CCSD(T)//ωB97X-D3(BJ) gives the gas-phase dissociative ionization e⁻ + TaF4(NHMe) → TaF3(NHMe)⁺ + F + 2 e⁻ (remark: not checked against measurements) a 0 K thermochemical threshold energy of 12.81 eV. ωB97X-D3(BJ) gives the pre-reaction complex of the gas-phase protolysis AlF3 + HBr → AlBrF2 + HF (singlet) an entropy with respect to the infinitely separated reactants (298 K, 1 bar) of -108.6 J/(mol K) and a Hirshfeld charge of the first reactant fragment of -0.32 e.